{"compound": "MgHg2", "space_group": "I4/mmm", "system": "neutral Hg vacancy, 27-atom cell, Hg-rich", "method": "SevenNet-0 (machine-learned potential)", "remark": "doubtful: it relaxed to a cell whose proportions differ from the given one's by over 8%", "defect formation energy [eV]": 0.0}
{"compound": "Sn2GeSiO8", "space_group": "Pmmm, #47", "method": "PBE", "volume [Å³ per atom]": 11}
{"compound": "hafnium zirconium oxide HfZr3O8", "space_group": "Amm2, #38", "system": "Y substitutional on Zr (site 1 of 2), 1 in 6", "method": "PBE", "substitution energy [eV]": 2.1}
{"compound": "A15 Nb3Pb", "method": "WC", "density of states within about 0.4 eV of the Fermi level [states/eV per atom]": 1.186}
{"compound": "titanium niobium sulfide TiNbS4", "space_group": "Cmmm, #65", "method": "LDA", "density of states within about 0.4 eV of the Fermi level [states/eV per atom]": 0.451}
{"compound": "Mg2AsI", "space_group": "P3m1, #156", "system": "(11-20) surface, 6.2 Å film", "method": "PBEsol", "mean distance to the nearest neighbour [Å]": 2.630, "distance between the film's outermost nuclei [Å]": 4.906, "shortest distance between two atoms [Å]": 2.503}
{"compound": "Sb2SSeTe", "space_group": "R3m, #160", "system": "neutral Se-on-S antisite defect, 35-atom cell", "method": "PBE+D3(BJ)", "mean outward shift of the defect site's first shell of neighbours [Å]": 0.056, "largest shift of a host atom [Å]": 0.058}
{"compound": "scandium niobium silicide ScNbSi2", "space_group": "Pmc21, #26", "method": "PBE", "lattice constant a [Å]": 3.731, "lattice constant b [Å]": 5.187, "lattice constant c [Å]": 6.787}
{"compound": "InAlPSb", "space_group": "P3m1, #156", "method": "PET-OMat-S (machine-learned potential)", "shear modulus (Hill average) [GPa]": 27.32, "Young's modulus (Hill average) [GPa]": 69.72, "elastic constant C11 [GPa]": 90.79, "elastic constant C12 [GPa]": 36.54, "elastic constant C13 [GPa]": 25.26, "elastic constant C33 [GPa]": 111.9}
{"compound": "scheelite LaNbO4", "system": "(001) surface, 14.7 Å film", "method": "PBEsol", "surface energy [J/m²]": 0.8}
{"compound": "gallium aluminum nitride GaAlN2", "space_group": "P3m1, #156", "system": "neutral Al vacancy defect (site 3 of 3), 48-atom cell, from the pure elements", "method": "MACE-MPA-0 (machine-learned potential)", "defect formation energy [eV]": 8.5}
{"compound": "sodium silver chloride NaAgCl2", "space_group": "P2/m, #10", "system": "neutral Ag vacancy defect (site 2 of 2), 24-atom cell", "method": "PBE", "mean outward shift of the defect site's first shell of neighbours [Å]": 0.091, "largest shift of a host atom [Å]": 0.352}